LDA run on W3RhB3 in No. 63, S on the B site (S(B)) (next to 2 B), 1/18 substitution finished: density of states within about 0.4 eV of the Fermi level = 0.403 states/eV per atom
HSE06 run on BaMgAl2Si in No. 44, neutral Mg antisite on the Al site (Mg(Al)) (4-fold site), supercell of 25 atoms finished: density of states within about 0.4 eV of the Fermi level = 0.229 states/eV per atom
HSE06 run on Ti2MoN3 in No. 123 finished: density of states within about 0.4 eV of the Fermi level = 0.445 states/eV per atom
r2SCAN+SOC run on Zr2PtSi2 in No. 127, Cu on the Pt site (Cu(Pt)), 1/6 substitution finished: density of states within about 0.4 eV of the Fermi level = 0.402 states/eV per atom
GGA-PBEsol run on AlInCu in No. 46 finished: density of states within about 0.4 eV of the Fermi level = 0.351 states/eV per atom, energy of mixing from Al2Cu and In2Cu in the I4/mcm structure = 63.35 meV/atom
LAK run on cubic Laves phase ZrMo2, W on the Mo site (W(Mo)), 25% W substitution finished: density of states within about 0.4 eV of the Fermi level = 0.513 states/eV per atom
r²SCAN run on ZrNb2Al4 in No. 139 finished: density of states within about 0.4 eV of the Fermi level = 0.396 states/eV per atom
rMS-RPBEl run on Au2Sb in No. 194 finished: density of states within about 0.4 eV of the Fermi level = 0.374 states/eV per atom
r²SCAN run on Ca2Ag2Al3 in C2/m, Pd substituting for Ag, 1 in 12 finished: density of states within about 0.4 eV of the Fermi level = 0.448 states/eV per atom
GGA-PBEsol run on BaCaCuO3 in P-1, K substituting for Ba, 1 in 6 finished: density of states within about 0.4 eV of the Fermi level = 0.105 states/eV per atom
rMS-RPBEl run on Zr3V2Ge3 in P63/mcm finished: density of states within about 0.4 eV of the Fermi level = 0.609 states/eV per atom
GGA-PBEsol run on FeCo2PdNi4 in No. 115, neutral Fe antisite on the Pd site (Fe(Pd)), supercell of 32 atoms finished: density of states within about 0.4 eV of the Fermi level = 1.122 states/eV per atom, spin polarisation near the Fermi level = -58.70 %, net spin moment of the cell = 37.79 μB, largest spin moment on one atom = 2.731 μB
GGA-PBEsol run on Mg3CuZn2CdSi2 in No. 38 finished: density of states within about 0.4 eV of the Fermi level = 0.317 states/eV per atom
r²SCAN run on Zr5Si3N in No. 193, Sb on the Si site (Sb(Si)), 1/12 substitution finished: density of states within about 0.4 eV of the Fermi level = 0.399 states/eV per atom
BEEF-vdW run on HfTiMoCo in No. 216 finished: density of states within about 0.4 eV of the Fermi level = 0.965 states/eV per atom
HSE06 run on SrCu3O4 in No. 123 finished: density of states within about 0.4 eV of the Fermi level = 0.012 states/eV per atom, largest spin moment on one atom = 0.758 μB
optB88-vdW run on Au6InSn3 in No. 36 finished: density of states within about 0.4 eV of the Fermi level = 0.348 states/eV per atom
GGA-PBEsol run on ReFe2Al3 in No. 10 finished: density of states within about 0.4 eV of the Fermi level = 1.144 states/eV per atom, spin polarisation near the Fermi level = -29.25 %, largest spin moment on one atom = 0.502 μB
rev-vdW-DF2 run on Hf2NbC3 in No. 164, Zr on the Nb site (Zr(Nb)), 1/4 substitution finished: density of states within about 0.4 eV of the Fermi level = 0.227 states/eV per atom
r²SCAN run on ZrCuGa in Imm2 finished: density of states within about 0.4 eV of the Fermi level = 0.594 states/eV per atom
EV93 run on Hf4AuSiC2 in No. 38 finished: density of states within about 0.4 eV of the Fermi level = 0.445 states/eV per atom
WC run on ordered SrAg2Sb0.5As1.5 in No. 115, neutral missing As atom (v(As)) (8-fold site), supercell of 30 atoms finished: density of states within about 0.4 eV of the Fermi level = 0.242 states/eV per atom
HSE06 run on Sr4Zn in No. 139, Li on the Zn site (Li(Zn)), 1/5 substitution finished: density of states within about 0.4 eV of the Fermi level = 0.932 states/eV per atom
r2SCAN+rVV10 run on Rh2PtCuAl8 in No. 21 finished: density of states within about 0.4 eV of the Fermi level = 0.372 states/eV per atom